DFT results

Cs$_{2}$SiCl$_{5}$Br (I4mm) was studied in HSE, where its energy of formation equals -1.6 eV per atom.

HfCuPb (P63/mmc) was studied in PET-OMat-S (machine-learned potential), where its energy of formation equals 0.1 eV per atom.

Within LDA, KAs$_{4}$N$_{3}$O$_{6}$ (P6/mmm) is found to have an energy of formation of -1.1 eV per atom.

Within PET-MAD-S 1.6 (machine-learned potential), ZrSeTe (C2) (remark: doubtful: it includes the strain energy of another functional's geometry) is found to have an energy of formation of -1.3 eV per atom.

Within r²SCAN, TaCo$_{5}$ (C2/m) is found to have an energy of formation of 0.0 eV per atom.

K$_{2}$InScI$_{6}$ (R3) was studied in HSE, where its energy of formation equals -1.4 eV per atom.

LiRuO$_{3}$ (R$\bar{3}$m) was studied in r²SCAN, where its energy of formation equals -1.2 eV per atom.

Within HSE, MnIr$_{2}$ (Cmcm) (remark: not the ground state; doubtful: it includes the strain energy of another functional's geometry) is found to have an energy of formation of 0.6 eV per atom.

Within MACE-MPA-0 (machine-learned potential), Ti$_{6}$MoCu (Pmmm) is found to have an energy of formation of 0.0 eV per atom.

Pb2SSe (Pmn21) was studied in GGA-PBEsol, where its energy of formation equals -0.5 eV per atom.

ZrRhPdAg (Pmmm) was studied in HSE (remark: doubtful: it includes the strain energy of another functional's geometry), where its energy of formation equals -0.7 eV per atom.

Within r²SCAN, BaSrCoVO$_{6}$ (F$\bar{4}$3m) is found to have an energy of formation of -2.5 eV per atom.

RhPdP (P4/nmm) was studied in GGA-PBEsol, where its energy of formation equals -0.7 eV per atom.

MgScHf (I4mm) was studied in LDA, where its energy of formation equals 0.0 eV per atom.

Pb$_{4}$HgSeTe$_{4}$ (I4mm) was studied in r²SCAN, where its energy of formation equals -0.4 eV per atom.

CrRu$_{6}$Sn (P4/mmm) was studied in MS1, where its energy of formation equals 0.2 eV per atom.

Within PET-OMat-S (machine-learned potential), LaBrClI (P-1) is found to have an energy of formation of -2.2 eV per atom.

Ni$_{3}$Au$_{2}$AgSn$_{2}$ (Amm2) was studied in OFR2 (remark: doubtful: it includes the strain energy of another functional's geometry), where its energy of formation equals 0.0 eV per atom.

Ir$_{3}$Pd (Pmmn) was studied in HSE, where its energy of formation equals 0.2 eV per atom.

Within AM05, SrPtSn (P2$_{1}$3) is found to have an energy of formation of -0.7 eV per atom.

strontium orthogermanate (Ama2) was studied in LDA (remark: doubtful: it includes the strain energy of another functional's geometry), where its energy of formation equals -2.8 eV per atom.

Within WC, MgCu$_{4}$P$_{2}$ (R$\bar{3}$m) (remark: doubtful: it includes the strain energy of another functional's geometry) is found to have an energy of formation of -0.2 eV per atom.

LaNi$_{2}$Sb$_{2}$ (I4/mmm) was studied in BEEF-vdW, where its energy of formation equals -0.6 eV per atom.

Within PET-OMat-S (machine-learned potential), Al$_{4}$InGaN$_{2}$ (P$\bar{6}$m2) is found to have an energy of formation of -0.3 eV per atom.